First-principles data

We ran r2SCAN with a full core hole on an O atom (neighbours In at 2.14 Å (which has 5 O), In at 2.16 Å (5 O), In at 2.18 Å (6 O), In at 2.24 Å (5 O)) in amorphous In2O3 (a-In2O3) (melt-quench model no. 1, without defects, 1 eV smearing, energy calibration from the experimental ZnO peak position) (remark: such values missed their lab check; a learned potential made the glass) and found that its onset of the O K-edge absorption (where the cross-section reaches 0.25 Mb) is 531.82 eV, its centroid of the O K-edge absorption (over 528 to 548 eV) is 538.16 eV, its peak energy of the O K-edge absorption (1st of 4 peaks) is 533.7 eV, its peak energy of the O K-edge absorption (2nd of 4 peaks) is 536.8 eV, its peak energy of the O K-edge absorption (3rd of 4 peaks) is 543.6 eV and its peak energy of the O K-edge absorption (4th of 4 peaks) is 546.5 eV.
We ran LAK with a full core hole on r2SCAN geometries on the mean spectrum of 8 random O atoms in amorphous InGaZnO4 (a-InGaZnO4) (melt-quench model no. 4, without defects, 1 eV smearing, energy calibration from the experimental ZnO peak position) (remark: such values missed their lab check; a learned potential made the glass) and found that its onset of the O K-edge absorption (where the cross-section reaches 0.25 Mb) is 532.01 eV, its centroid of the O K-edge absorption (over 528 to 548 eV) is 538.58 eV and its peak energy of the O K-edge absorption (the only peak) is 534.2 eV.
We ran r2SCAN with a full core hole on an O atom (neighbours Ga at 1.80 Å (which has 4 O), Zn at 1.92 Å (4 O), In at 2.08 Å (5 O)) in amorphous InGaZnO_x (In/Ga/Zn molar ratio 1/1/2) (melt-quench model no. 2, without defects, 1 eV smearing, energy calibration from the experimental ZnO peak position) (remark: such values missed their lab check; a learned potential made the glass) and found that its onset of the O K-edge absorption (where the cross-section reaches 0.25 Mb) is 532.15 eV, its centroid of the O K-edge absorption (over 528 to 548 eV) is 538.43 eV and its peak energy of the O K-edge absorption (the only peak) is 536.7 eV.
We ran r2SCAN with a full core hole on an O atom (neighbours Zn at 1.88 Å (which has 4 O), Zn at 1.99 Å (4 O), Zn at 2.03 Å (4 O), Zn at 2.09 Å (4 O); 3.8 Å from the defect) at an O vacancy (charge 0; the missing O was bonded to 2 Ga and 2 Zn; nearest metals Ga at 1.4 Å, Ga at 1.6 Å, Zn at 2.1 Å, Zn at 2.5 Å and Zn at 3.3 Å) in amorphous InGaZnO_x (In/Ga/Zn molar ratio 1/3/6) (broadening = 1 eV, energy calibrated to expt. ZnO peak) (remark: such values missed their lab check; a learned potential made the glass) and found that its onset of the O K-edge absorption (where the cross-section reaches 0.25 Mb) is 532.02 eV, its centroid of the O K-edge absorption (over 528 to 548 eV) is 538.57 eV, its peak energy of the O K-edge absorption (1st of 3 peaks) is 534.6 eV, its peak energy of the O K-edge absorption (2nd of 3 peaks) is 536.8 eV and its peak energy of the O K-edge absorption (3rd of 3 peaks) is 542.4 eV.
When an O atom (neighbours Ga at 1.82 Å (which has 4 O), In at 2.23 Å (6 O), In at 2.24 Å (5 O), Zn at 2.44 Å (5 O)) in amorphous InGaZnO_x (In/Ga/Zn molar ratio 2/1/1) (melt-quench model no. 2, without defects, 1 eV smearing, energy calibration from the experimental ZnO peak position) is calculated with r2SCAN with a full core hole (remark: such values missed their lab check; a learned potential made the glass), the onset of the O K-edge absorption (where the cross-section reaches 0.25 Mb) is 531.67 eV, the centroid of the O K-edge absorption (over 528 to 548 eV) is 538.11 eV, the peak energy of the O K-edge absorption (1st of 2 peaks) is 533.6 eV and the peak energy of the O K-edge absorption (2nd of 2 peaks) is 539.5 eV.
When a random O atom in amorphous InGaZnO_x (In/Ga/Zn molar ratio 3/1/1) (defectless) is calculated with LAK with a full core hole on r2SCAN geometries (remark: such values missed their lab check; a learned potential made the glass), the onset of the O K-edge absorption (where the cross-section reaches 0.25 Mb, with 1 eV broadening, calibrated to ZnO's measured peak, mean over the 5 sites where it's bonded to 3 In) is 531.05 eV, the onset of the O K-edge absorption (where the cross-section reaches 0.25 Mb, with 1 eV broadening, calibrated to ZnO's measured peak, mean over the 7 sites where it's bonded to 3 In and 1 Ga) is 531.93 eV, the onset of the O K-edge absorption (where the cross-section reaches 0.25 Mb, with 1 eV broadening, calibrated to ZnO's measured peak, mean over the 4 sites where it's bonded to 4 In) is 531.63 eV, the centroid of the O K-edge absorption (over 528 to 548 eV, with 1 eV broadening, calibrated to ZnO's measured peak, mean over 32 sites) is 538.37 eV, the centroid of the O K-edge absorption (over 528 to 548 eV, with 1 eV broadening, calibrated to ZnO's measured peak, lowest of 32 sites) is 537.88 eV and the centroid of the O K-edge absorption (over 528 to 548 eV, with 1 eV broadening, calibrated to ZnO's measured peak, highest of 32 sites) is 538.83 eV.
When an O atom (neighbours Ga at 1.85 Å (which has 5 O), In at 2.01 Å (5 O), In at 2.25 Å (6 O)) in amorphous In-Ga-O with In:Ga = 1:1 (melt-quench model no. 1, without defects, 1 eV smearing, energy calibration from the experimental ZnO peak position) is calculated with r2SCAN with half a core hole (remark: such values missed their lab check; a learned potential made the glass), the onset of the O K-edge absorption (where the cross-section reaches 0.25 Mb) is 531.37 eV, the centroid of the O K-edge absorption (over 528 to 548 eV) is 538.76 eV, the peak energy of the O K-edge absorption (1st of 4 peaks) is 536.3 eV, the peak energy of the O K-edge absorption (2nd of 4 peaks) is 538.5 eV, the peak energy of the O K-edge absorption (3rd of 4 peaks) is 540.9 eV and the peak energy of the O K-edge absorption (4th of 4 peaks) is 546.5 eV.
We ran r2SCAN with a full core hole on an O atom (of a hydroxyl; neighbours Zn at 1.97 Å (which has 4 O), Zn at 2.06 Å (4 O), Zn at 2.46 Å (5 O); H at 1.024 Å; 1.02 Å from the defect) at interstitial H (charge +1; as a hydroxyl; nearest metals Zn at 2.2 Å, Zn at 2.3 Å, In at 2.4 Å, Zn at 2.8 Å and In at 2.9 Å) in amorphous In-Zn oxide (In:Zn = 1:1) (1 eV broadening, energy scale calibrated to ZnO's measured peak) (remark: such values missed their lab check; a learned potential made the glass) and found that its onset of the O K-edge absorption (where the cross-section reaches 0.25 Mb) is 533.05 eV, its centroid of the O K-edge absorption (over 528 to 548 eV) is 539.42 eV, its peak energy of the O K-edge absorption (1st of 4 peaks) is 535.1 eV, its peak energy of the O K-edge absorption (2nd of 4 peaks) is 536.9 eV, its peak energy of the O K-edge absorption (3rd of 4 peaks) is 540.1 eV and its peak energy of the O K-edge absorption (4th of 4 peaks) is 545.4 eV.
We ran r2SCAN with a full core hole on an O atom (neighbours Zn at 1.90 Å (which has 4 O), Zn at 1.92 Å (4 O), Zn at 2.00 Å (4 O), Zn at 2.01 Å (5 O)) in amorphous In-Ga-Zn oxide (In:Ga:Zn = 4:2:3) (defect-free, quenched sample 1, 1 eV broadening, energy scale calibrated to ZnO's measured peak) (remark: such values missed their lab check; a learned potential made the glass) and found that its onset of the O K-edge absorption (where the cross-section reaches 0.25 Mb) is 532.45 eV, its centroid of the O K-edge absorption (over 528 to 548 eV) is 538.87 eV, its peak energy of the O K-edge absorption (1st of 3 peaks) is 534.6 eV, its peak energy of the O K-edge absorption (2nd of 3 peaks) is 535.8 eV and its peak energy of the O K-edge absorption (3rd of 3 peaks) is 543.7 eV.
We ran r2SCAN with half a core hole on an O atom (neighbours Zn at 1.98 Å (which has 4 O), Zn at 1.98 Å (4 O), Zn at 2.04 Å (5 O), In at 2.27 Å (6 O)) in amorphous InGaZnO_x (In/Ga/Zn molar ratio 1/1/4) (melt-quench model no. 4, without defects, 1 eV smearing, energy calibration from the experimental ZnO peak position) (remark: such values missed their lab check; a learned potential made the glass) and found that its onset of the O K-edge absorption (where the cross-section reaches 0.25 Mb) is 531.51 eV, its centroid of the O K-edge absorption (over 528 to 548 eV) is 538.66 eV, its peak energy of the O K-edge absorption (1st of 3 peaks) is 534.2 eV, its peak energy of the O K-edge absorption (2nd of 3 peaks) is 538.4 eV and its peak energy of the O K-edge absorption (3rd of 3 peaks) is 540.8 eV.
We ran LAK with a full core hole on r2SCAN geometries on an O atom (neighbours Ga at 1.89 Å (which has 4 O), In at 2.12 Å (6 O), In at 2.31 Å (5 O)) in amorphous InGaZnO_x (In/Ga/Zn molar ratio 2/2/1) (melt-quench model no. 1, without defects, 1 eV smearing, energy calibration from the experimental ZnO peak position) (remark: such values missed their lab check; a learned potential made the glass) and found that its onset of the O K-edge absorption (where the cross-section reaches 0.25 Mb) is 531.93 eV, its centroid of the O K-edge absorption (over 528 to 548 eV) is 537.94 eV, its peak energy of the O K-edge absorption (1st of 2 peaks) is 533.7 eV and its peak energy of the O K-edge absorption (2nd of 2 peaks) is 536.9 eV.
When an O atom (neighbours Ga at 1.92 Å (which has 4 O), Ga at 1.96 Å (5 O), Zn at 1.99 Å (4 O), In at 2.27 Å (6 O)) in amorphous In-Ga-Zn oxide (In:Ga:Zn = 4:1:1) (defect-free, quenched sample 4, 1 eV broadening, energy scale calibrated to ZnO's measured peak) is calculated with r2SCAN with half a core hole (remark: such values missed their lab check; a learned potential made the glass), the onset of the O K-edge absorption (where the cross-section reaches 0.25 Mb) is 532.81 eV, the centroid of the O K-edge absorption (over 528 to 548 eV) is 539.00 eV and the peak energy of the O K-edge absorption (the only peak) is 537.7 eV.
We ran LAK with a full core hole on r2SCAN geometries on an O atom (neighbours Zn at 1.92 Å (which has 4 O), Zn at 2.08 Å (4 O), In at 2.17 Å (6 O), In at 2.24 Å (5 O); 1.94 Å from the defect) at an O vacancy (charge +2; the missing O was bonded to 2 In and 1 Zn; nearest metals Zn at 2.0 Å, In at 2.3 Å, In at 2.6 Å, Ga at 3.2 Å and Zn at 3.3 Å) in amorphous InGaZnO_x (In/Ga/Zn molar ratio 3/1/2) (broadening = 1 eV, energy calibrated to expt. ZnO peak) (remark: such values missed their lab check; a learned potential made the glass) and found that its onset of the O K-edge absorption (where the cross-section reaches 0.25 Mb) is 531.73 eV, its centroid of the O K-edge absorption (over 528 to 548 eV) is 538.28 eV, its peak energy of the O K-edge absorption (1st of 3 peaks) is 534.1 eV, its peak energy of the O K-edge absorption (2nd of 3 peaks) is 537.4 eV and its peak energy of the O K-edge absorption (3rd of 3 peaks) is 544.4 eV.
We ran r2SCAN with half a core hole on an O atom (neighbours Zn at 1.95 Å (which has 4 O), In at 2.09 Å (6 O), In at 2.20 Å (6 O)) in amorphous InGaZnO_x (In/Ga/Zn molar ratio 2/1/2) (melt-quench model no. 3, without defects, 1 eV smearing, energy calibration from the experimental ZnO peak position) (remark: such values missed their lab check; a learned potential made the glass) and found that its onset of the O K-edge absorption (where the cross-section reaches 0.25 Mb) is 531.06 eV, its centroid of the O K-edge absorption (over 528 to 548 eV) is 538.39 eV, its peak energy of the O K-edge absorption (1st of 4 peaks) is 533.2 eV, its peak energy of the O K-edge absorption (2nd of 4 peaks) is 535.7 eV, its peak energy of the O K-edge absorption (3rd of 4 peaks) is 537.9 eV and its peak energy of the O K-edge absorption (4th of 4 peaks) is 540.5 eV.
We ran LAK with a full core hole on r2SCAN geometries on an O atom (neighbours In at 2.17 Å (which has 6 O), In at 2.18 Å (5 O), In at 2.33 Å (7 O), In at 2.59 Å (6 O)) in amorphous In-Ga-Zn oxide (In:Ga:Zn = 10:1:1) (defect-free, quenched sample 2, 1 eV broadening, energy scale calibrated to ZnO's measured peak) (remark: such values missed their lab check; a learned potential made the glass) and found that its onset of the O K-edge absorption (where the cross-section reaches 0.25 Mb) is 530.84 eV, its centroid of the O K-edge absorption (over 528 to 548 eV) is 537.92 eV, its peak energy of the O K-edge absorption (1st of 3 peaks) is 532.5 eV, its peak energy of the O K-edge absorption (2nd of 3 peaks) is 536.7 eV and its peak energy of the O K-edge absorption (3rd of 3 peaks) is 540.6 eV.
When the mean spectrum of 32 random O atoms in amorphous In-Ga-O with In:Ga = 3:1 (pristine, broadened by 1 eV, energies aligned to the experimental peak of ZnO) is calculated with LAK with a full core hole on r2SCAN geometries (remark: such values missed their lab check; a learned potential made the glass), the onset of the O K-edge absorption (where the cross-section reaches 0.25 Mb) is 531.75 eV, the centroid of the O K-edge absorption (over 528 to 548 eV) is 538.32 eV, the peak energy of the O K-edge absorption (1st of 2 peaks) is 533.7 eV and the peak energy of the O K-edge absorption (2nd of 2 peaks) is 537.8 eV.
We ran LAK with a full core hole on r2SCAN geometries on an O atom (neighbours Zn at 1.97 Å (which has 4 O), In at 2.11 Å (5 O), In at 2.16 Å (6 O), In at 2.52 Å (6 O)) in amorphous In-Ga-Zn oxide (In:Ga:Zn = 5:1:3) (defect-free, quenched sample 1, 1 eV broadening, energy scale calibrated to ZnO's measured peak) (remark: such values missed their lab check; a learned potential made the glass) and found that its onset of the O K-edge absorption (where the cross-section reaches 0.25 Mb) is 531.59 eV, its centroid of the O K-edge absorption (over 528 to 548 eV) is 538.22 eV, its peak energy of the O K-edge absorption (1st of 3 peaks) is 533.2 eV, its peak energy of the O K-edge absorption (2nd of 3 peaks) is 535.5 eV and its peak energy of the O K-edge absorption (3rd of 3 peaks) is 545.9 eV.
When an O atom (of a hydroxyl; neighbours Zn at 1.97 Å (which has 4 O), In at 2.11 Å (6 O); H at 0.984 Å; 0.98 Å from the defect) at interstitial H (charge +1; as a hydroxyl; nearest metals Zn at 2.5 Å, In at 2.7 Å, Zn at 2.8 Å, Ga at 3.0 Å and Zn at 3.0 Å) in amorphous InGaZnO_x (In/Ga/Zn molar ratio 1/3/2) (broadening = 1 eV, energy calibrated to expt. ZnO peak) is calculated with r2SCAN with a full core hole (remark: such values missed their lab check; a learned potential made the glass), the onset of the O K-edge absorption (where the cross-section reaches 0.25 Mb) is 533.56 eV, the centroid of the O K-edge absorption (over 528 to 548 eV) is 539.16 eV and the peak energy of the O K-edge absorption (the only peak) is 538.7 eV.
We ran r2SCAN with a full core hole on an O atom (of a hydroxyl; neighbours Zn at 1.96 Å (which has 4 O), Zn at 2.10 Å (5 O), Zn at 2.13 Å (4 O); H at 0.981 Å; 0.98 Å from the defect) at interstitial H (charge +1; as a hydroxyl; nearest metals Zn at 2.5 Å, Zn at 2.5 Å, Zn at 2.6 Å, Zn at 2.6 Å and Zn at 2.6 Å) in amorphous In-Zn-O with In:Zn = 1:3 (broadening = 1 eV, energy calibrated to expt. ZnO peak) (remark: such values missed their lab check; a learned potential made the glass; includes a lasting rearrangement of the glass) and found that its onset of the O K-edge absorption (where the cross-section reaches 0.25 Mb) is 533.65 eV, its centroid of the O K-edge absorption (over 528 to 548 eV) is 539.47 eV, its peak energy of the O K-edge absorption (1st of 2 peaks) is 535.9 eV and its peak energy of the O K-edge absorption (2nd of 2 peaks) is 544.0 eV.
We ran r2SCAN with half a core hole on an O atom (neighbours Ga at 1.92 Å (which has 4 O), Zn at 1.99 Å (4 O), Ga at 2.06 Å (3 O), In at 2.39 Å (6 O); 3.6 Å from the defect) at an O vacancy (charge 0; the missing O was bonded to 3 Ga; nearest metals Ga at 1.6 Å, Ga at 1.8 Å, Ga at 2.4 Å, Zn at 2.7 Å and Ga at 3.5 Å) in amorphous In-Ga-Zn oxide (In:Ga:Zn = 1:2:1) (1 eV broadening, energy scale calibrated to ZnO's measured peak) (remark: such values missed their lab check; a learned potential made the glass) and found that its onset of the O K-edge absorption (where the cross-section reaches 0.25 Mb) is 532.65 eV, its centroid of the O K-edge absorption (over 528 to 548 eV) is 538.29 eV, its peak energy of the O K-edge absorption (1st of 2 peaks) is 534.6 eV and its peak energy of the O K-edge absorption (2nd of 2 peaks) is 538.2 eV.